1. SnGeSi$_{4}$ (space group Cm): MACE-MPA-0 (machine-learned potential) bulk modulus B$_{0}$ 59 GPa
2. ordered HfSe$_{1.5}$Te$_{0.5}$, sheet, ε$_{biax}$ = +1.6% in plane: PET-OMAD-S (machine-learned potential) strain energy 3.962 meV atom⁻¹, mean in-plane stress (σ$_{xx}$ + σ$_{yy}$)/2 (negative in compression) 0.960 N/m
3. Ba4HfO6 (space group R-3c), +0.5% biaxial strain in the (0001) plane: PET-OMat-S+D3(BJ) (machine-learned potential) mean atomic volume 18.6 Å^3/atom
4. ordered Mg$_{0.5}$Zn$_{0.5}$O (space group P3m1), biaxially strained by -1.5% in the (0001) plane: GGA-PBE mean atomic volume 12.1 Å^3/atom
5. MnBr$_{2}$ (manganese bromide), sheet: r²SCAN (remark: without LO-TO splitting) highest optical phonon frequency at Γ 226 cm-1
6. Lu$_{4}$Bi$_{3}$P (space group Pm-3m): GGA-PBE (remark: doubtful) bulk modulus B$_{0}$ 61 GPa
7. GeSSe (space group P3m1): PBE+D3(BJ) min. optical phonon freq. at Γ (imag. as negative) 147.3 cm-1
8. TaP (tantalum phosphide) (space group I4$_{1}$md), -1.6% uniaxial strain parallel to [100]: PET-OMAD-S (machine-learned potential) strain energy 2.821 meV atom⁻¹, σ (uniaxial, tension positive) -3.718 GPa
9. Mn$_{3}$RhN (space group Pm-3m), under 3 GPa pressure: GGA-PBE theoretical bandgap energy 0.00 eV
10. MgPtMnO$_{4}$ (space group Imma), moments aligned ferromagnetically: r²SCAN largest local magnetic moment (spin contribution) 3.709 μ_B
11. NaTiSSe (space group Pmm2), +2% biaxial strain in the (001) plane: PET-OMat-S (machine-learned potential) mean atomic volume 27.5 Å^3/atom
12. CrNbN$_{2}$ (space group P-6m2), spins antiparallel between neighbouring (0001) planes: GGA-PBEsol unit-cell parameter a 2.825 Å, unit-cell parameter c 5.405 Å, ρ 7.686 g cm⁻³, mean NN distance 2.089 Å